DFT results

formula & space group & functional & result \\
\hline
C₁₀H₁₇N₃O₄ & P2₁, #4 & r2SCAN+rVV10 & mean Bader basin volume (C) 7.1 Å³; mean Bader basin volume (H) 5.1 Å³; mean Bader basin volume (O) 17.6 Å³; mean Bader basin volume (N) 13.5 Å³ \\
RbMgAsCl₆ & P312, #149 & r2SCAN+rVV10 & mean Bader basin volume (Rb) 28.6 Å³; mean Bader basin volume (Mg) 5.5 Å³; mean Bader basin volume (As) 14.0 Å³; mean Bader basin volume (Cl) 32.3 Å³ \\
Cs₂TiSe₃ & Cmcm, #63 & r2SCAN+rVV10 & mean Bader basin volume (Cs) 38.8 Å³; mean Bader basin volume (Ti) 10.5 Å³; mean Bader basin volume (Se) 39.2 Å³ \\
Cs₃As₂ & C2/c, #15 & r2SCAN+rVV10 & mean Bader basin volume (Cs) 39.2 Å³; mean Bader basin volume (As) 41.5 Å³ \\
C₄H₆CdClN₃O₃S & P-1, #2 & r2SCAN+rVV10 & mean Bader basin volume (Cd) 15.0 Å³; mean Bader basin volume (C) 8.3 Å³; mean Bader basin volume (O) 16.4 Å³; mean Bader basin volume (N) 12.2 Å³; mean Bader basin volume (H) 5.2 Å³; mean Bader basin volume (S) 4.9 Å³ \\
Y₂Pt₄Al₃ & Cmce, #64 & DFT (r2SCAN) & mean Bader basin volume (Y) 14.4 Å³; mean Bader basin volume (Pt) 27.8 Å³; mean Bader basin volume (Al) 6.6 Å³ \\
Pd12CuAu6 & R-3 & DFT (r2SCAN) & mean Bader basin volume (Pd) 15.2 Å³; mean Bader basin volume (Cu) 11.6 Å³; mean Bader basin volume (Au) 17.0 Å³ \\
C₁₄H₈BrFe₂NO₆S₂ & P-1, #2 & r2SCAN+rVV10 & mean Bader basin volume (Br) 36.1 Å³ \\